First-principles data

1. slab model of the monoclinic HfO₂ (010) surface (P21/c, free-standing, 3 cation layers), clean slab: r2SCAN+rVV10 (remark: not checked against measurements; it may have no barrier to the lower form; only metastable) mean surface M–(μ_2-O) bond distance 2.01 Å, average Bader charge on surface O atoms bonded to 2 cations -1.26 e, mean surface M–(μ_3-O) bond distance 2.17 Å, average Bader charge on surface O atoms bonded to 3 cations -1.32 e
2. a free-standing (101) film of 4 cation layers cut from anatase (I41/amd) TiO2, at -2% biaxial strain, bare: r2SCAN+rVV10 (remark: not checked against measurements) mean surface M–(μ_2-O) bond distance 1.82 Å, average Bader charge on surface O atoms bonded to 2 cations -1.03 e, mean surface M–(μ_3-O) bond distance 1.95 Å, average Bader charge on surface O atoms bonded to 3 cations -1.21 e
3. unsupported 8-cation-layer Hf₀.₅Zr₀.₅O₂ (112) slab cleaved from the tetragonal P42/nmc phase, Miller indices referred to a 3.6 × 3.6 × 5.2 Å cell, alternating Hf and Zr planes, under -1.5% biaxial strain, clean surfaces: r2SCAN+rVV10 (remark: not checked against measurements) mean cation–O bond length for 2-coordinate O on the higher-vacuum-level side 2.06 Å, ⟨q_Bader⟩ of O bound to 2 cations at the higher-E_vac surface -1.27 e, mean cation–O bond length for 3-coordinate O on the higher-vacuum-level side 2.15 Å, ⟨q_Bader⟩ of O bound to 3 cations at the higher-E_vac surface -1.30 e
4. free-standing (011) slab of polar orthorhombic (Pca21) ZrO₂ with 4 cation layers, polar c axis, 1×2 supercell, 1 O²⁻ added to the positive surface and as many removed from the negative surface per 76 Å² cell, surfaces labeled by the as-cut polarization: r2SCAN+rVV10 (remark: not checked against measurements; the film left that phase as it relaxed, and what it became depends on the search) mean cation–O bond length for 2-coordinate O on the negatively polarized surface 2.06 Å, mean Bader charge qB of oxygen with 2 cation neighbours at the negatively polarised face -1.34 e, mean cation–O bond length for 3-coordinate O on the negatively polarized surface 2.13 Å, mean Bader charge qB of oxygen with 3 cation neighbours at the negatively polarised face -1.31 e
5. Pbcn SnO₂ (001) slab model (α-PbO₂ prototype, 6 cation layers, no substrate), hkl relative to a 4.7 Å × 5.7 Å × 5.2 Å cell, unpassivated: r2SCAN+rVV10 (remark: not checked against measurements) mean surface M–(μ_2-O) bond distance 1.99 Å, average Bader charge on surface O atoms bonded to 2 cations -1.19 e, mean surface M–(μ_3-O) bond distance 2.13 Å, average Bader charge on surface O atoms bonded to 3 cations -1.26 e